Computed values

Formula & Symmetry & Case & Functional & Electronic DOS in a window of about ±0.4 eV centered on the Fermi energy [states/eV per atom] \\
\hline
Hf4AuS8 & I-4m2 & neutral Au-on-Hf antisite, 26-atom cell & HSE06 & 0.089 \\
Sn$_{3}$Ge$_{2}$Si & Pmm2 & P$_{\mathrm{Si}}$ defect (site 1 of 2), 1 in 4 & PBEsol & 0.152 \\
Li3BaNb4O12 & Im-3 & neutral O vacancy, 40-atom cell & r2SCAN & 0.201 \\
ZnRh$_{5}$Mg$_{2}$B$_{2}$ & P4/mbm & Cd$_{\mathrm{Mg}}$ defect, 1 in 8 & HSE06 & 0.252 \\
Au8Cu7Mo & I4/mmm & middle pair & r2SCAN+SOC & 0.368 \\
GaTi$_{4}$C$_{2}$S & P$\bar{6}$m2 & V$_{\mathrm{S}}^{0}$ defect, 32-atom cell & r2SCAN & 0.363 \\
NiAs-type CoSb & P63/mmc & (11-20) surface, 9.6 Å film & r2SCAN & 1.009 \\
Ag4CuAl3 & P2/m & - & HSE06 & 0.220 \\